Compound	Space group	System	experiment	Method	Remark	Result
Ga₂AlAs₃	Imm2, #44	(100) face, d_slab = 10.1 Å	-	HSE06@PBE	-	electron affinity (EA) 4.02 eV
ordered In₀.₅Ga₀.₅Se	P3m1, #156	atomically thin sheet, layer count 3	-	PET-MAD-S 1.6+D3(BJ) (machine-learned potential)	-	cleavage energy Ecl 0.31 J/m2
ordered Mg₀.₅Zn₀.₅O	R3m, #160	(112̄0) face, d_slab = 8.1 Å	-	HSE06@PBE	-	ionization energy 6.99 eV
Li3Mg2	P-1	neutral Li vacancy (next to 10 Li and 4 Mg), 35-atom cell	-	DFT-PBEsol	-	average DOS within approximately ±0.4 eV of the Fermi level 0.452 states/eV per atom
MgHg₂Te₃	I4̄m2, #119	-	-	PBE+D3(BJ)	doubtful: it includes the strain energy of another functional's geometry	ΔEf -0.30 eV per atom
CuPt-ordered In₀.₅Ga₀.₅Sb	-	(112̄0) face, d_slab = 8.9 Å	-	DFT-PBE	-	electron affinity (EA) 3.70 eV
Lu₃ScS₄	Pm3̄m, #221	neutral vacancy on the sulfur sublattice (next to 6 Lu), 32 atoms per supercell	-	DFT-r2SCAN	-	average DOS within approximately ±0.4 eV of the Fermi level 0.481 states/eV per atom
ordered Ga₀.₅Al₀.₅Sb	P4̄m2, #115	-	-	DFT-PBEsol	-	atomic volume 28.9 Å3/atom
rock-salt hafnium nitride	-	(001) face, d_slab = 13.5 Å	-	DFT (LDA)	-	average DOS within approximately ±0.2 eV of the Fermi level 0.276 states/eV per atom
Sn₂Ge₅Si₅	P1, #1	neutral silicon-on-tin antisite (site 2 of 2), 36-atom cell, chemical potentials of the pure elements	-	LAK	doubtful: it includes the strain energy of another functional's geometry	formation energy E_f -0.77 eV
ordered ZrSi₀.₅Ge₀.₅	P2₁/m, #11	(010) face, d_slab = 5.8 Å	-	rev-vdW-DF2	doubtful: it includes the strain energy of another functional's geometry	E_surf 1.87 J/m2
Cu₄Zn₂ZrGeS₈	Amm2, #38	-	-	PET-MAD-S 1.6 (machine-learned potential)	-	G_Hill 24.82 GPa; VRH-averaged elastic modulus E 67.30 GPa; maximum phonon frequency at Γ (simulation cell) 385.5 cm^-1; mixing energy relative to Cu₂ZnZrS₄ and Cu₂ZnGeS₄ in the I4̄2m structure 3.270 meV atom⁻¹
GaAl₂B₂N₅	R3m, #160	silicon incorporated on the gallium sublattice, on 1 of 4 sublattice sites	-	DFT-PBEsol	-	lattice parameter a 2.907 Å; c-axis lattice parameter 35.72 Å; average bond length at the dopant site (4 nearest neighbors) 1.745 Å; relative variation of the volume per atom -1.083 %
PTeAsSe₂	Cm, #8	atomically thin sheet, 1-layer-thick film	-	DFT (LDA)	doubtful: the k-points may have missed a band edge, or a crossing of bands	ionization energy 4.69 eV
In₂GaSb₃	Pm, #6	-	-	MACE-MPA-0 (machine-learned potential)	-	ΔEf -0.13 eV per atom
fluorite calcium fluoride	-	sulfur incorporated on the fluorine sublattice, on 1 of 16 sublattice sites	undoped CaF2 (Fm-3m): band gap = 12.1 eV	DFT-PBE	-	calculated largest gap near EF 4.452 eV; calculated electronic gap between occupied and empty levels 0.816 eV
Lu₄AlNbO₁₀	Cc, #9	-	-	DFT-PBE	-	lattice parameter a 14.86 Å; b lattice parameter 6.854 Å; c-axis lattice parameter 10.64 Å
cesium strontium bromide (CsSrBr₃)	Pnma, #62	(100) face, d_slab = 8.4 Å	-	DFT-PBEsol	-	electron affinity (EA) 2.34 eV
TaVRu₂	P4/mmm, #123	(110) face, d_slab = 8.3 Å	-	PET-MAD-S 1.6 (machine-learned potential)	-	E_surf 2.84 J/m2
Nb₄SiCN₂	I4/mmm, #139	-	-	DFT-r2SCAN	-	crystal density 7.360 g cm⁻³; average nearest-neighbour interatomic distance 2.261 Å; lattice parameter a 4.629 Å; c-axis lattice parameter 9.260 Å; average distance between C and its 6 nearest neighbours 2.267 Å; average distance between Si and its 6 nearest neighbours 2.363 Å
ordered Cd₀.₅Zn₀.₅Se₀.₅Te₀.₅	P3m1, #156	(112̄0) face, d_slab = 6.4 Å	-	DFT-PBE	doubtful: it includes the strain energy of another functional's geometry	E_surf 0.22 J/m2
CdHg₂S₃	P3m1, #156	(112̄0) face, d_slab = 6.3 Å	-	DFT-PBE	-	electron affinity (EA) 4.58 eV
iron monosilicide (FeSi)	P6₃/mmc, #194	-	FeSi (P213): formation enthalpy = -19 kcal/mol (298 K)	DFT-PBEsol	doubtful: it includes the strain energy of another functional's geometry	ΔEf -0.45 eV per atom
WMo3N2	Imm2	(100) surface, 8.4 Å film	-	DFT-PBE	-	average DOS within approximately ±0.2 eV of the Fermi level 0.629 states/eV per atom